DFT results

Formula & Space group & System & Method & Remark & Result \\
\hline
intermetallic Y3FeAl3Sn2 & No. 189 & - & r²SCAN & - & a-axis length 7.228 angstrom; unit-cell edge length c 4.285 angstrom; calculated density 5.488 g/cc; mean nearest-neighbour distance 2.751 angstrom; shortest interatomic contact 2.640 angstrom \\
CsKNa2Te2 (cesium potassium sodium telluride) & No. 12 & Pb-on-Na substitution, 1 in 8 & vdW-DF2 & doubtful: it includes the strain energy of another functional's geometry & substitutional energy 2.10 eV \\
Ge3Si5 & No. 115 & P-on-Si substitution (next to 2 Ge and 2 Si), 1 in 20 & GGA-PBEsol & - & substitutional energy 0.25 eV \\
intermetallic Ti3TaIn2 & No. 123 & Hf-on-Ta substitution, 1 in 4 & r²SCAN & - & electronic density of states near the Fermi level (within about 0.4 eV) 0.883 states/eV per atom \\
Li4Sr3Si2N6 & No. 12 & - & DD-r2SCANH & - & calculated width of the largest electronic gap close to EF 3.973 eV; calculated HOMO-LUMO gap 3.973 eV \\
intermetallic TiIr2Ga & No. 139 & neutral B at an interstitial site, 32-atom cell, from the pure elements & GGA-PBEsol & - & defect formation energy 1.67 eV \\
(110)-oriented intermetallic Pd2NiAu surface & No. 123 & 7.9 Å film & GGA-PBEsol & - & E_surf 1.81 J/m^2 \\
(110)-oriented intermetallic CrRh surface & No. 123 & 11.1 Å film & r2SCAN+SOC & - & net magnetic moment μ 1.62 μB/atom \\
SnH2F2 & No. 4 & Ga-on-Sn substitution, 1 in 6 & DD-RSH-CAM & doubtful: differences from other cells or methods may come from unequal k-meshes, smearings or other settings & highest spin moment of any atom 0.221 μB \\
Ta3B4 (tantalum boride) & No. 71 & Ga-on-B substitution (9-fold site), 1 in 20 & LDA & - & electronic density of states near the Fermi level (within about 0.4 eV) 0.285 states/eV per atom \\
AuO & I41/a & - & r²SCAN & - & a-axis length 6.821 angstrom; unit-cell edge length c 9.818 angstrom; calculated density 12.39 g/cc; mean nearest-neighbour distance 2.026 angstrom; shortest interatomic contact 2.017 angstrom \\
ZrNiGe (zirconium nickel germanide) & No. 129 & As-on-Ge substitution, 1 in 8 & r²SCAN & - & electronic density of states near the Fermi level (within about 0.4 eV) 0.517 states/eV per atom \\
Mg3Y3PtSi2 (magnesium yttrium platinum silicide) & No. 189 & (10-10) surface, 12.4 Å film & GGA-PBEsol & - & electronic density of states near the Fermi level (within about 0.2 eV) 0.478 states/eV per atom \\
(100)-oriented Al5P2Sb3 surface & No. 119 & 8.3 Å film & LDA & - & electron affinity χ 4.40 eV \\
HfZr3N2 & P-3m1 & neutral Zr-on-Hf antisite, 36-atom cell & r2SCAN+SOC & - & electronic density of states near the Fermi level (within about 0.4 eV) 0.678 states/eV per atom \\
K2SiP2 & No. 72 & - & MACE-MPA-0+D3(BJ) (machine-learned potential) & - & compression modulus 34 GPa \\